{"compound": "rhombohedral ordered AlP₀.₅As₀.₅", "space_group": "No. 160", "method": "PET-MAD-S 1.6+D3(BJ) (machine-learned potential)", "elastic stiffness constant C44 [GPa]": 38.37, "VRH Poisson's ratio": 0.257, "Vickers hardness HV from an empirical formula [GPa]": 6.606, "longitudinal acoustic velocity (polycrystalline average) [km/s]": 6.566, "shear sound speed (polycrystalline) [km/s]": 3.755, "Debye temperature from elastic wave velocities [K]": 447.5}
{"compound": "rock-salt LaSe", "space_group": "Fm-3m", "method": "DFT (LDA)", "elastic stiffness constant C44 [GPa]": 15.93, "VRH Poisson's ratio": 0.312, "longitudinal acoustic velocity (polycrystalline average) [km/s]": 4.396, "shear sound speed (polycrystalline) [km/s]": 2.297, "Debye temperature from elastic wave velocities [K]": 255.9, "observed": "Debye temperature 231 K (NaCl type, calorimetric, from specific heat at helium temperatures)"}
{"compound": "trigonal ordered Sn₀.₂₅Si₀.₇₅", "space_group": "No. 164", "method": "DFT-PBEsol", "elastic stiffness constant C44 [GPa]": 35.80, "VRH Poisson's ratio": 0.262, "Vickers hardness HV from an empirical formula [GPa]": 6.274, "longitudinal acoustic velocity (polycrystalline average) [km/s]": 5.963, "shear sound speed (polycrystalline) [km/s]": 3.387, "Debye temperature from elastic wave velocities [K]": 392.7}
{"compound": "hexagonal Cu1 La2 P2 Pt1", "space_group": "No. 187", "method": "SevenNet-l3i5 (machine-learned potential)", "elastic stiffness constant C44 [GPa]": 39.12, "VRH Poisson's ratio": 0.319, "longitudinal acoustic velocity (polycrystalline average) [km/s]": 4.348, "shear sound speed (polycrystalline) [km/s]": 2.240, "Debye temperature from elastic wave velocities [K]": 271.4}
{"compound": "tetragonal ordered TaVW₀.₅Mo₀.₅", "space_group": "No. 99", "method": "PET-OMat-S (machine-learned potential)", "elastic stiffness constant C44 [GPa]": 27.73, "VRH Poisson's ratio": 0.405, "longitudinal acoustic velocity (polycrystalline average) [km/s]": 4.498, "shear sound speed (polycrystalline) [km/s]": 1.800, "Debye temperature from elastic wave velocities [K]": 241.7}
{"compound": "tetragonal Ag2 Cd1 S4 Si1", "space_group": "No. 121", "method": "PET-OMat-S (machine-learned potential)", "elastic stiffness constant C44 [GPa]": 23.39, "VRH Poisson's ratio": 0.360, "longitudinal acoustic velocity (polycrystalline average) [km/s]": 4.270, "shear sound speed (polycrystalline) [km/s]": 1.995, "Debye temperature from elastic wave velocities [K]": 235.8}
{"compound": "tetragonal ordered Cs₀.₅K₀.₅NaS", "space_group": "No. 99", "method": "PET-OMAD-S+D3(BJ) (machine-learned potential)", "elastic stiffness constant C44 [GPa]": 9.48, "VRH Poisson's ratio": 0.307, "longitudinal acoustic velocity (polycrystalline average) [km/s]": 3.833, "shear sound speed (polycrystalline) [km/s]": 2.024, "Debye temperature from elastic wave velocities [K]": 227.6}
{"compound": "rhombohedral Bi1 Br6 Cs1 In2", "space_group": "No. 146", "method": "WC", "elastic stiffness constant C44 [GPa]": 3.74}
{"compound": "RbZnScBr6", "space_group": "P312", "method": "PET-OMAD-S (machine-learned potential)", "elastic stiffness constant C44 [GPa]": 6.16, "VRH Poisson's ratio": 0.295, "longitudinal acoustic velocity (polycrystalline average) [km/s]": 2.619, "shear sound speed (polycrystalline) [km/s]": 1.411, "Debye temperature from elastic wave velocities [K]": 145.3}
{"compound": "HfPdCuIn", "space_group": "F-43m", "method": "DFT-PBEsol", "elastic stiffness constant C44 [GPa]": 79.20, "ħω_p (directional average) [eV]": 4.194, "orientation-averaged ρλ product [10⁻¹⁶ Ω m²]": 15.80, "VRH Poisson's ratio": 0.371}
{"compound": "hexagonal Nb1 P4 Ta2 W1", "space_group": "No. 187", "method": "SevenNet-l3i5 (machine-learned potential)", "elastic stiffness constant C44 [GPa]": 161.8, "VRH Poisson's ratio": 0.284, "longitudinal acoustic velocity (polycrystalline average) [km/s]": 6.112, "shear sound speed (polycrystalline) [km/s]": 3.356, "Debye temperature from elastic wave velocities [K]": 445.2}
{"compound": "hexagonal Mg1 N1 Y2", "space_group": "No. 194", "method": "PET-OMat-S (machine-learned potential)", "elastic stiffness constant C44 [GPa]": 14.29, "VRH Poisson's ratio": 0.285}
{"compound": "rhombohedral Al1 As4 In2 Sb1", "space_group": "No. 160", "method": "PET-OMAD-S (machine-learned potential)", "elastic stiffness constant C44 [GPa]": 18.94, "VRH Poisson's ratio": 0.387, "longitudinal acoustic velocity (polycrystalline average) [km/s]": 3.580, "shear sound speed (polycrystalline) [km/s]": 1.538, "Debye temperature from elastic wave velocities [K]": 170.6}
{"compound": "tetragonal Mg2 Mn2 Ti1", "space_group": "No. 139", "method": "MACE-MPA-0 (machine-learned potential)", "elastic stiffness constant C44 [GPa]": 49.66, "VRH Poisson's ratio": 0.183, "longitudinal acoustic velocity (polycrystalline average) [km/s]": 5.178, "shear sound speed (polycrystalline) [km/s]": 3.227, "Debye temperature from elastic wave velocities [K]": 411.3}
{"compound": "hexagonal As1 N2 P1 V4", "space_group": "No. 187", "method": "MACE-MPA-0 (machine-learned potential)", "elastic stiffness constant C44 [GPa]": 124.4, "VRH Poisson's ratio": 0.279, "longitudinal acoustic velocity (polycrystalline average) [km/s]": 6.885, "shear sound speed (polycrystalline) [km/s]": 3.809, "Debye temperature from elastic wave velocities [K]": 567.5}
{"compound": "tetragonal Ba4 Cu1 Zn1", "space_group": "No. 123", "method": "PET-OMat-S (machine-learned potential)", "elastic stiffness constant C44 [GPa]": 7.00, "VRH Poisson's ratio": 0.245, "longitudinal acoustic velocity (polycrystalline average) [km/s]": 2.417, "shear sound speed (polycrystalline) [km/s]": 1.404, "Debye temperature from elastic wave velocities [K]": 133.5}